Simulation summary

In-Ga-Zn oxide (amorphous, 3:1:2 metal atomic ratio), O atom (bonded to 1 In and 2 Ga; 2.46 Å from the defect) at an O vacancy holding two H (charge 0; as two H on metals; the missing O was bonded to 2 In, 1 Ga and 1 Zn; nearest metals In at 2.0 Å, In at 2.2 Å, Ga at 2.3 Å, Zn at 2.8 Å and Ga at 3.3 Å); r²SCAN (remark: not checked against measurements; a learned potential made the glass; includes a lasting rearrangement of the glass; with the core hole its sign may differ); O 1s binding energy shift in the initial-state approximation, relative to the O mean in the pristine film -0.07 eV; ΔE$_B$(O 1s, initial state) with respect to the same site in the defect-free cell -0.35 eV
Al3Sc (space group Pm-3m), L12 structure, under a constant hydrostatic pressure of 8 GPa, in tension along [100], other stresses relaxed, stress and strain counted from the hydrostatic state; r²SCAN (remark: past the first instability in r2SCAN); ΔH at tensile strain ε = 47.5% 946.7 meV/atom
gaseous PH2(hmds), name: (bis(trimethylsilyl)amino)phosphine; PBE0-D3(BJ)//ωB97X-D3(BJ) (remark: not checked against measurements; the ion is at best metastable); electron affinity (adiabatic, anion in loosely held pieces) -0.35 eV; vertical detachment energy of the anion (weakly bound fragments) 2.20 eV
gaseous YCl3(C2H4), name: trichloro(ethylene)yttrium; binary-encounter-Bethe (BEB) theory on G0W0 levels//ωB97X-D3(BJ) (remark: not checked against measurements); peak total electron-impact ionisation cross-section 19.8 Å²; electron energy at which the ionization cross section peaks 69 eV
bare Ta(110) surface, etch step SF6(g) → F (on 2 Ta) + 4 F (each on 3 Ta) + SF (on 4 Ta) (SF6 breaking its S-F bond), 1.23 nm² cell; r2SCAN+rVV10; r(F-S) at the TS, bond broken 1.66 angstrom; lower bound on the magnitude of the transition-state imaginary frequency 163 cm^-1
α-quartz SiO2 (space group P3221), Hf on Si's site next to S on O's site, in its lowest form at each charge; HSE (remark: the supercell may bias an open shell's anisotropy; not checked against measurements); thermodynamic transition level ε(+1/0) relative to the valence band maximum at a hydrostatic volumetric strain of -1.5% 2.084 eV; thermodynamic transition level ε(+1/0) relative to the valence band maximum at a hydrostatic volumetric strain of +1.5% 1.944 eV; ε(+1/0) − E$_{VBM}$ at -2% biaxial (001) strain 2.179 eV; ε(+1/0) − E$_{VBM}$ at +2% biaxial (001) strain 1.788 eV; Fermi level above E$_V$ at which the stable charge state changes between +1 and 0, for the lowest-energy defect orientation at -1% strain under uniaxial stress along [100] 2.080 eV; Fermi level above E$_V$ at which the stable charge state changes between +1 and 0, for the lowest-energy defect orientation at +1% strain under uniaxial stress along [100] 1.970 eV
h-BN (space group P63/mmc), Al on B's site, net spin 0 μB at charge 0 and 1 μB at charge -1; r²SCAN (remark: one charge is never the lowest (negative U); one vibration describes it poorly; from an extrapolated curve; such barriers missed their lab check, and real ones can be far lower); classical barrier for electron capture at charge state 0 (configuration-coordinate diagram) 0.34 eV; Marcus-theory energy barrier to electron capture, initial charge 0 0.31 eV; Marcus barrier height for hole trapping at the defect with charge -1 1.29 eV
hydroxyl-covered wurtzite-type ZnO(0001) bearing 5.6 bridge-bonded OH groups per square nanometer, C atom (bonded to 3 H and C) of intact adsorbed EtSH, coverage 0.92 per nm²; PBEsol ΔSCF on r2SCAN+rVV10 geometries (remark: its lab check passed, but had no case like this; the slab has an unscreened polarization field; the slab's own field lowers the top's lines by roughly 0.2 eV against the substrate's; at best metastable, as a reacted form is lower; a bond of the surface opens); E$_B$(C 1s) (adsorbate-free surface E$_{vac}$ = 0, calibrated to one experimental line) 288.86 eV